Within DFT-LDA, trigonal Hf2NbS3Te3 in P3m1 is found to have a DOS within ~0.2 eV of EF of 0.501 states/eV per atom.
Within HSE06 hybrid DFT, orthorhombic AlBIn2P4 in Amm2 is found to have a theoretical direct band gap of 1.045 eV and a median optical transition energy E_med of 5.118 eV.
orthorhombic Hf3Si4Ta3 in Amm2 was studied in DFT-LDA, where its DOS within ~0.2 eV of EF equals 0.310 states/eV per atom.
tetragonal ordered Zr0.75Ti0.25PtPd2 in I4/mmm was studied in HSE06 hybrid DFT, where its theoretical bandgap equals 0.00 eV.
cubic CoInMn2 in F-43m ((001)-plane biaxial strain: +2.4%) was studied in SOGGA (remark: doubtful), where its DOS within ~0.2 eV of EF equals 0.686 states/eV per atom, its ⟨vF⟩ equals 1.903 10⁵ m/s, its spin polarization P close to the Fermi level equals -4.72 % and its maximum spin magnetic moment on a single atom equals 3.173 Bohr magnetons.
Within vdW-DF-C09, cubic Ag2CaGe in Fm-3m is found to have a DOS within ~0.2 eV of EF of 0.216 states/eV per atom, a ⟨vF⟩ of 8.528 10⁵ m/s, a G_VRH of 11.98 GPa, an E_Hill of 34.08 GPa, an elastic modulus C11 of 73.89 GPa and an elastic modulus C12 of 72.75 GPa.
Within r2SCAN meta-GGA, Ba2MnPtN in P4/mmm (at 4 GPa) is found to have an average volume per atom of 23.0 Å^3/atom.
Within r2SCAN meta-GGA, cubic H6PdRb2 in Fm-3m ((001)-plane biaxial strain: -1%) is found to have an average volume per atom of 17.0 Å^3/atom.
tetragonal AgAuCu6Zn4 in I4/mmm was studied in r2SCAN meta-GGA, where its average volume per atom equals 13.1 Å^3/atom.
Within HSE06 hybrid DFT, monoclinic AlO3Sb in Cm is found to have a formation enthalpy of -2.14 eV/atom.
Within DFT (PBEsol), Sc6AlN7 in I4/mmm (at 3 GPa) is found to have an average volume per atom of 10.7 Å^3/atom.
orthorhombic BiNbO4 in Cmcm (in the unit cell of BiVO4) was studied in HSE06 hybrid DFT, where its median optical transition energy E_med equals 8.191 eV.
monoclinic Au2Sc2Zn3 in C2/m was studied in r2SCAN meta-GGA, where its average volume per atom equals 17.6 Å^3/atom.
tetragonal Ga2GeHf6 in P4/mmm was studied in DFT (PBEsol), where its optical reflectivity at a wavelength of 589 nm equals 55.53 %, its n(589 nm) equals 3.468, its n(193 nm) equals 1.426 and its extinction coefficient κ (λ = 193 nm) equals 2.177.
Within PET-OMat-S (machine-learned potential), cubic NiV7 in Im-3m is found to have a longitudinal wave velocity of the polycrystalline aggregate of 5.823 km s⁻¹, an aggregate shear-wave velocity VS of 2.192 km s⁻¹ and a θD from the mean sound velocity of 314.5 K.
Within r2SCAN meta-GGA, rhombohedral Cl6GaTi in R-3 is found to have a DOS within ~0.2 eV of EF of 0.354 states/eV per atom, a G_VRH of 27.66 GPa, an E_Hill of 65.02 GPa, an elastic modulus C11 of 60.80 GPa, an elastic modulus C12 of 6.93 GPa and an elastic modulus C13 of 22.84 GPa.